{"formula": "aqueous-phase ligand substitution step [Sn(H2O)5]²⁺ + NH3 ⇄ [Sn(NH3)(H2O)4]²⁺ + H2O", "xc": "PBE0-D3(BJ)/SMD//B3LYP-D4 with no outer waters", "remark": "the same calculation in ωB97M-V/SMD missed its lab check; the method's mean absolute error on like measurements is 10.0 log units", "log10 of the association constant at 25 °C": 6.6}
{"formula": "complexation equilibrium [Sn(C3H2O4)(H2O)2](aq) + C3H2O4²⁻(aq) ⇌ [Sn(C3H2O4)2]²⁻(aq) + 2 H2O", "case": "ligand, in any protonation state: malonate", "xc": "ωB97M-V/SMD//B3LYP-D4 with no outer waters", "remark": "this method missed its lab check; the method's mean absolute error on like measurements is 9.3 log units", "log10 of the association constant at 25 °C": 11.5, "standard Gibbs free energy of reaction at 25 °C [kJ mol⁻¹]": -65.4}
{"formula": "binding of NO3⁻ to [Pt(NO3)(H2O)3]⁺ in water to form [Pt(NO3)2(H2O)2] and H2O", "case": "ligand, in any protonation state: nitrate", "xc": "PBE0-D3(BJ)/SMD//B3LYP-D4 with 12 explicit outer waters", "remark": "the same calculation in ωB97M-V/SMD missed its lab check; the method's mean absolute error on like measurements is 3.3 log units", "log10 of the association constant at 25 °C": -2.1}
{"formula": "the aqueous equilibrium [Sn(C2H4NO2)(H2O)2]⁺ + C2H4NO2⁻ ⇌ [Sn(C2H4NO2)2] + 2 H2O", "case": "ligand, in any protonation state: glycinate", "xc": "DLPNO-CCSD(T)/CBS//B3LYP-D4 plus ωB97M-V/SMD solvation with no outer waters", "remark": "the same calculation in ωB97M-V/SMD missed its lab check; the method's mean absolute error on like measurements is 9.5 log units", "log10 of the association constant at 25 °C": 14.9}
{"formula": "displacement of 2 H2O from aqueous [Ga(H2O)6]³⁺ by one C5H10NO2S⁻ anion to form [Ga(C5H10NO2S)(H2O)4]²⁺", "case": "ligand, in any protonation state: L-methioninate", "xc": "PBE0-D3(BJ)/SMD//B3LYP-D4 with 12 explicit outer waters", "remark": "the same calculation in ωB97M-V/SMD missed its lab check; the method's mean absolute error on like measurements is 3.3 log units", "log10 of the association constant at 25 °C": 11.5}
{"formula": "the aqueous equilibrium [Cu(H2O)4]⁺ + C9H6NO⁻ ⇌ [Cu(C9H6NO)(H2O)] + 3 H2O", "case": "ligand, in any protonation state: 8-hydroxyquinolinate", "xc": "ωB97M-V/SMD//B3LYP-D4 with 12 explicit outer waters plus a DLPNO-CCSD(T) correction found without them", "remark": "the same calculation in ωB97M-V/SMD missed its lab check; the method's mean absolute error on like measurements is 2.3 log units", "log10 of the association constant at 25 °C": 11.1}
{"formula": "[Ir(H2O)6]³⁺(aq) + C2H7NO(aq) ⇌ [Ir(C2H7NO)(H2O)4]³⁺(aq) + 2 H2O", "case": "ligand, in any protonation state: ethanolamine", "xc": "ωB97M-V/SMD//B3LYP-D4 with 12 explicit outer waters plus a DLPNO-CCSD(T) correction found without them", "remark": "the same calculation in ωB97M-V/SMD missed its lab check; the method's mean absolute error on like measurements is 2.3 log units", "log10 of the association constant at 25 °C": 14.2}
{"formula": "displacement of 2 H2O from aqueous [Ce(H2O)8]³⁺ by one C2H4NO2⁻ anion to form [Ce(C2H4NO2)(H2O)6]²⁺", "case": "ligand, in any protonation state: acetohydroxamate", "xc": "PBE0-D3(BJ)/SMD//B3LYP-D4 with 12 explicit outer waters", "remark": "the same calculation in ωB97M-V/SMD missed its lab check; the method's mean absolute error on like measurements is 3.3 log units", "log10 of the association constant at 25 °C": 7.8}
{"formula": "the aqueous equilibrium [Sn(C3H4N2)(H2O)3]²⁺ + C3H4N2 ⇌ [Sn(C3H4N2)2(H2O)2]²⁺ + H2O", "case": "ligand, in any protonation state: imidazole", "xc": "ωB97M-V/SMD//B3LYP-D4 with 12 explicit outer waters plus a DLPNO-CCSD(T) correction found without them", "remark": "the same calculation in ωB97M-V/SMD missed its lab check; the method's mean absolute error on like measurements is 2.3 log units", "log10 of the association constant at 25 °C": 5.8}
{"formula": "reaction of [VO(H2O)5]²⁺ with NO3⁻ in water to give [VO(NO3)(H2O)4]⁺ and H2O", "case": "ligand, in any protonation state: nitrate", "xc": "LC-ωPBE-D3(BJ)/SMD//B3LYP-D4 with no outer waters", "remark": "the same calculation in ωB97M-V/SMD missed its lab check; the method's mean absolute error on like measurements is 10.4 log units", "log10 of the association constant at 25 °C": 2.4}
{"formula": "CH2N5⁻ binding to [Ir(H2O)6]³⁺ in water (giving [Ir(CH3N5)(OH)(H2O)4]²⁺ + H2O)", "case": "ligand, in any protonation state: 5-aminotetrazolate", "xc": "DLPNO-CCSD(T)/CBS//B3LYP-D4 plus ωB97M-V/SMD solvation with no outer waters", "remark": "the same calculation in ωB97M-V/SMD missed its lab check; the method's mean absolute error on like measurements is 9.5 log units", "log10 of the association constant at 25 °C": 21.8}
{"formula": "binding of C8H4O4²⁻ to [Al(H2O)6]³⁺ in water to give [Al(C8H4O4)(H2O)4]⁺ and 2 H2O", "case": "ligand, in any protonation state: phthalate", "xc": "r2SCAN-D4/SMD//B3LYP-D4 with no outer waters", "remark": "the same calculation in ωB97M-V/SMD missed its lab check; the method's mean absolute error on like measurements is 10.1 log units", "log10 of the association constant at 25 °C": 20.7}
{"formula": "association of [Sn(C2H3N3)(H2O)3]²⁺ and C2H3N3 yielding [Sn(C2H3N3)2(H2O)3]²⁺ in aqueous medium", "case": "ligand, in any protonation state: 1,2,4-triazole", "xc": "PBE0-D3(BJ)/SMD//B3LYP-D4 with 12 explicit outer waters", "remark": "the same calculation in ωB97M-V/SMD missed its lab check; the method's mean absolute error on like measurements is 3.3 log units", "log10 of the association constant at 25 °C": -0.9}
{"formula": "reaction [Sn(NH3)(H2O)4]²⁺ + NH3 ⇌ [Sn(NH3)2(H2O)2]²⁺ + 2 H2O in aqueous solution", "xc": "PBE0-D3(BJ)/SMD//B3LYP-D4 with no outer waters", "remark": "the same calculation in ωB97M-V/SMD missed its lab check; the method's mean absolute error on like measurements is 10.0 log units", "log10 of the association constant at 25 °C": 7.3}
{"formula": "[Al(H2O)6]³⁺(aq) + C6H15NO3(aq) ⇌ [Al(C6H15NO3)(H2O)5]³⁺(aq) + H2O", "case": "ligand, in any protonation state: triethanolamine", "xc": "ωB97M-V/SMD//B3LYP-D4 with no outer waters", "remark": "this method missed its lab check; the method's mean absolute error on like measurements is 9.3 log units", "log10 of the association constant at 25 °C": 13.6, "standard Gibbs free energy of reaction at 25 °C [kJ mol⁻¹]": -77.8}
{"formula": "binding of NO3⁻ to [Sn(NO3)(H2O)3]⁺ in water to form [Sn(NO3)2(H2O)2] and H2O", "case": "ligand, in any protonation state: nitrate", "xc": "r2SCAN-D4/SMD//B3LYP-D4 with 12 explicit outer waters", "remark": "the same calculation in ωB97M-V/SMD missed its lab check; the method's mean absolute error on like measurements is 2.9 log units", "log10 of the association constant at 25 °C": -4.2}